Task: estimate the Meep, on r²SCAN result for rhombohedral Al3B5 (R-3m).
Answer: wire-grid extinction ratio at 248 nm 28.0 dB and wire-grid transmittance at 248 nm 45 %